DFT results

compound & symmetry & functional & energy of mixing from Cr2AlC and Cr2GaC in the R-3m structure [meV/atom] & Poisson's ratio (Hill average) & longitudinal speed of sound in a polycrystal [km/s] & transverse speed of sound in a polycrystal [km/s] & elastic Debye temperature [K] \\
\hline
Cr6AlGa2C3 & C2/m & PBEsol & 0.342 & 0.311 & 6.737 & 3.526 & 528.9 \\